Simulation summary

r2SCAN meta-GGA predicts that Al3As2InN2 (space group P3m1) (+1.2% [1-100]/[11-20] shear strain) (remark: without LO-TO splitting) has an ω_max(Γ) of 688 cm⁻¹.
DFT-LDA gives MnNb2 (space group I4/mcm) a magnetization M of 0.0 Bohr magnetons per atom.
r2SCAN meta-GGA predicts that CuAu-ordered copper gallium disulfide (remark: doubtful: two programs disagree under PBEsol) has a computed electronic band gap of 0.9 eV. When CuGaS2 (I-42d) is measured, the band gap is 2.33 eV.
r²SCAN+D3(BJ)-ATM predicts that Se4SnZn2 (space group P-42m) (remark: doubtful) has a static εr of 11.